compound; space group; case; functional; remark; result
trigonal MoC; P3m1, #156; +3% biaxial strain parallel to (0001), zero out-of-plane strain; LDA; doubtful: the average over energy may be far from the value at the Fermi level itself, and can even change the other way; density of states within about 0.4 eV of the Fermi energy 0.465 states/eV per atom
trigonal InCuI4; P-3m1, #164; +2.4% isotropic strain within the (0001) plane; PBE+D3(BJ); -; "density of states within about 0.4 eV of the Fermi energy 0.827 states/eV per atom; strain-induced change in total energy 4.765 meV atom⁻¹; average in-plane stress (σ_xx + σ_yy)/2 (tensile > 0) 1.008 GPa"
Nb3MoS7Se; P3m1; -; SCAN; doubtful; density of states within about 0.4 eV of the Fermi energy 0.511 states/eV per atom
TaWMo2Si8; Cmm2; -; r2SCAN+rVV10; -; density of states within about 0.4 eV of the Fermi energy 0.223 states/eV per atom
trigonal Mo3Zr3C2N4; P-3m1, #164; -; r²SCAN; -; density of states within about 0.4 eV of the Fermi energy 0.451 states/eV per atom
orthorhombic MoW2TaSe8; Pmm2, #25; -; rSCAN; -; density of states within about 0.4 eV of the Fermi energy 0.239 states/eV per atom
tetragonal VWCrO6; P-42_1m, #113; +2.4% isotropic strain within the (001) plane; r²SCAN; -; "density of states within about 0.4 eV of the Fermi energy 0.165 states/eV per atom; spin polarization near the Fermi level 75.67 %; maximum local spin moment 2.842 μB"
orthorhombic HfMg14Li; Amm2, #38; -; LAK; -; density of states within about 0.4 eV of the Fermi energy 0.427 states/eV per atom
orthorhombic MoW2NbSe8; Pmm2, #25; +0.75% isotropic strain within the (010) plane; GFN1-xTB (tight binding); doubtful: the average over energy may be far from the value at the Fermi level itself, and can even change the other way; density of states within about 0.4 eV of the Fermi energy 0.308 states/eV per atom
BiSbSe2; P3m1; on the lattice of BiSbTe2; LAK; -; density of states within about 0.4 eV of the Fermi energy 0.120 states/eV per atom
AuAg8In2Sb; Amm2; -1.6% biaxial strain in the (001) plane; PBE; -; "density of states within about 0.4 eV of the Fermi energy 0.314 states/eV per atom; strain-induced change in total energy 2.758 meV atom⁻¹; average in-plane stress (σ_xx + σ_yy)/2 (tensile > 0) -1.515 GPa"
orthorhombic NbHf2TiSi8; Pmm2, #25; at the lattice parameters of TiTa2NbSi8; PBE; -; density of states within about 0.4 eV of the Fermi energy 0.331 states/eV per atom